## Si3N4 on the polar faces of GaN, N atom (bonded to 2 Si at 1.60 to 1.62 Å with an angle of 144°; 2.8 Å from the defect's centre; 3.5 Å into the amorphous Si3N4 from the interface at the Ga face (0001) of GaN) at an N vacancy (charge -1; 5.1 Å into the amorphous Si3N4 from the interface at the Ga face (0001) of GaN) in a stack
HSE06 results
remark: one small model of the interface; includes a wider rearrangement of the stack
ground-state N partial charge from intrinsic atomic orbitals: -1.19 e

## reaction MoCp(NO)* → Mo(NO)* + (Cp)* on Mo(321)
RPBE//rev-vdW-DF2 results
remark: DFT didn't follow the whole path
ETS − EIS, with the adsorbed reactant as initial state: 0.26 eV